Simulation summary

When fcc Cu Σ9 (114)[1-10] symmetrical tilt grain boundary with Co impurity (replacing Cu at the most compressed boundary site, coverage of one solute atom per 1.08 nm²) is calculated with r2SCAN meta-GGA (remark: this method missed its lab check), the segregation energy from a substitutional site in bulk Cu (negative if bound) is 0.10 eV.